With PET-OMat-S (machine-learned potential), we obtain for monoclinic NbMoHfTiO₈ (P2) a shear modulus (Hill average) of 40.36 GPa, a Young's modulus (Hill average) of 112.0 GPa, a highest zone-centre vibration of the computed cell of 798.7 cm⁻¹, an energy of mixing from NbMoTi2O8 and NbMoHf2O8 in the C222 structure of 0.854 meV/atom, a Poisson's ratio (Hill average) of 0.388 and a longitudinal speed of sound in a polycrystal of 6.281 km/s. With DFT-r2SCAN, we obtain for the (010) surface of K2TlBr3 (Immm) (13.1 Å film) a calculated smallest direct gap of 4.409 eV. With DFT-r2SCAN, we obtain for a neutral S antisite on the Sn site (S_{Sn}) in tetragonal Sn₂HgS₃ (I4/mmm) (30-atom host supercell) a mean outward shift of the defect site's first shell of neighbours of 0.076 Å and a largest shift of a host atom of 0.409 Å. With DFT-HSE06, we obtain for the (010) surface of HfPt3Pd4 (Immm) (6.0 Å film) a density of states within about 0.2 eV of the Fermi level of 0.517 states/eV per atom. Calculations on a (100) slab of orthorhombic SrPdNiAl₅ (Imm2) (10.1-Å-thick slab) with DFT-r2SCAN yield a density of states within about 0.2 eV of the Fermi level of 0.530 states/eV per atom. Calculations on a (100) slab of tetragonal LaCoNiP₂ (I4̄m2) (5.7-Å-thick slab) with r2SCAN+rVV10 yield a density of states within about 0.2 eV of the Fermi level of 0.425 states/eV per atom and a spin polarisation near the Fermi level of -8.84 %. Calculations on orthorhombic MoIr₅RhGa (Pmmm) with DFT-PBEsol yield a longitudinal speed of sound in a polycrystal of 5.540 km/s, a transverse speed of sound in a polycrystal of 3.097 km/s and an elastic Debye temperature of 425.3 K. Calculations on Cr substituting for Mo in a sheet of MoTe2 (1 in 12) with HSE12+SOC yield a calculated widest gap near the Fermi level of 1.430 eV and a calculated gap between filled and empty levels of 1.430 eV. With DFT-r2SCAN, we obtain for a Si-on-Au substitution (Si_{Au}) in fluorite-type AuIn₂ (1 in every 8 substituted) a lattice constant a of 6.589 Å, a mean distance from the doped site to its 8 nearest neighbours of 2.881 Å and a change in volume per atom of 0.721 %. Calculations on Ba3CaTeSe3 (Amm2) with DFT-HSE06 yield a hole mass (harmonic mean over directions) of 0.455 m_e and an energy of mixing from Ba3CaSe4 and Ba3CaTe4 in the Cmmm structure of 8.530 meV/atom. Calculations on a (0001) slab of hexagonal Ni₃Fe (P6₃/mmc) (8.0-Å-thick slab) with SCAN+rVV10 (remark: doubtful: it includes the strain energy of another functional's geometry) yield a surface energy of 2.47 J/m². With SOGGA11, we obtain for a neutral Ti-on-Ta antisite in K3TiTa2O9 (P-3m1) (30-atom cell) a density of states within about 0.4 eV of the Fermi level of 0.482 states/eV per atom. Calculations on a (10-10) film of NaSrBi (about 7 Å thick (on the ordered crystal's own axes), with Ba for the outermost Sr) with EV93 yield an electron affinity of 2.11 eV. Calculations on an atomically thin sheet of ZnMoF₆ with DFT-HSE06 yield a calculated widest gap near the Fermi level of 2.841 eV, a calculated gap between filled and empty levels of 2.303 eV and a largest spin moment on one atom of 1.748 μB. Calculations on a Pb-on-In substitution (Pb_{In}) in monoclinic InGaSSe (P2/m) (1 in every 8 substituted) with DFT-HSE06 (remark: doubtful: it includes the strain energy of another functional's geometry) yield a substitution energy of 1.86 eV. Calculations on a neutral Pt vacancy (V_{Pt}) (next to 8 Al and 2 Cu) in orthorhombic IrPt₂CuAl₈ (C222) (36-atom host supercell) with DFT-HSE06 yield a density of states within about 0.4 eV of the Fermi level of 0.341 states/eV per atom. Calculations on a (100) slab of tetragonal Sr₂Mn₃As₂O₂ (I4/mmm) (5.8-Å-thick slab) with DFT-r2SCAN yield a density of states within about 0.2 eV of the Fermi level of 0.486 states/eV per atom, a spin polarisation near the Fermi level of 8.32 % and a largest spin moment on one atom of 4.073 μB. With DFT-HSE06, we obtain for Ge substituting for N in Lu2C3N6 (R32) (1 in 18) a lattice constant a of 6.329 Å, a lattice constant c of 14.95 Å, a mean distance from the doped site to its nearest neighbour of 1.946 Å and a change in volume per atom of 1.289 %. Calculations on Sr2Mg5Ag5 (Pmmm) with LAK yield a density of states within about 0.4 eV of the Fermi level of 0.486 states/eV per atom. With SOGGA, we obtain for tetragonal WSiO₄ (I4₁md) a volume of 9.4 Å³ per atom. With AM05, we obtain for a Zn-on-Ge substitution (Zn_{Ge}) in alpha-GeTe (R3m) (1 in every 16 substituted) (remark: doubtful: it includes the strain energy of another functional's geometry) a substitution energy of 0.29 eV. Calculations on Sc2Au3In (P-3m1) with DFT-HSE06 yield a calculated band gap of 0.00 eV. Calculations on a (110) slab of tetragonal HfTiCu (I4mm) (8.6-Å-thick slab) with AM05 yield a work function of 3.33 eV. With DFT-r2SCAN, we obtain for the (001) surface of PbClBr (Pnma) (13.7 Å film) an ionization potential of 6.95 eV. Calculations on a (010) slab of monoclinic ZrTiN (C2/m) (9.5-Å-thick slab) with DFT-PBEsol yield a density of states within about 0.2 eV of the Fermi level of 0.855 states/eV per atom. Calculations on a neutral K vacancy (V_{K}) (site 2 of 2) in ferroelectric α-K₂ZnBr₄ (28-atom host supercell) with DFT-r2SCAN yield a mean outward shift of the defect site's first shell of neighbours of 0.089 Å and a largest shift of a host atom of 0.582 Å. With r2SCAN+rVV10, we obtain for a sheet of SnTe (Pnma) (2 layers) a cleavage energy of 0.53 J/m². Calculations on tetragonal Cs₃TlCd₂Ti₂O₈ (P4̄) with DFT-r2SCAN yield a median energy of the optical transitions of 7.679 eV. Calculations on a neutral Pt vacancy (V_{Pt}) in orthorhombic PtAu₄Ag (Cmmm) (36-atom cell, μi = μi(pure element)) with PET-OMAD-S (machine-learned potential) yield a formation energy of 0.58 eV. With vdW-DF2, we obtain for a Na-on-Lu substitution (Na_{Lu}) in M'-LuTaO₄ (P2/c) (1 in every 4 substituted) a calculated widest gap near the Fermi level of 3.617 eV and a calculated gap between filled and empty levels of 0.000 eV. Calculations on tetragonal CdSnS₂ (P4/mmm) with r2SCAN+rVV10 yield a lattice constant a of 3.962 Å and a lattice constant c of 5.589 Å. Calculations on FeAlGe (I4mm) with DFT-r2SCAN yield a largest spin moment on one atom of 1.310 μB.